ThAsSe (P4/nmm) by r2SCAN+rVV10 → bulk modulus 95 GPa
Na3Fe5O9 (P1) by r2SCAN+U → energy of formation -1.69 eV/atom
Rb2CoTe2 (Ibam) by r2SCAN+rVV10 → calculated band gap 1.47 eV
BaSrAl8Te14 (Pm) by r2SCAN+rVV10 → energy of formation -0.78 eV/atom